Computed values

According to HSE12s, a Pb substitutional on Si in AuSrSi (P-6m2) (1 of 8 replaced) has an average DOS within approximately ±0.4 eV of the Fermi level of 0.457 states/eV per atom.

At the LDA level, rutile vanadium(IV) oxide (P42/mnm) shows an average DOS within approximately ±0.4 eV of the Fermi level of 0.660 states/eV per atom, a DOS spin polarization near E_F of 47.43 % and a highest spin magnetic moment among all atomic sites of 0.908 μB.

According to PBEsol, Ag3Cu (P63/mmc) has an average DOS within approximately ±0.4 eV of the Fermi level of 0.309 states/eV per atom and an enthalpy of mixing ΔH_mix with respect to pure P63/mmc silver and P63/mmc copper of 68.97 meV per atom.

At the HSE06 level, a neutral O vacancy (next to 1 Ir) in Ir2CaBa3O9 (P-3m1) (supercell size: 30 atoms) (remark: doubtful: the run may have ended in a false, metastable or unconverged electronic or spin state) shows an average DOS within approximately ±0.4 eV of the Fermi level of 0.102 states/eV per atom.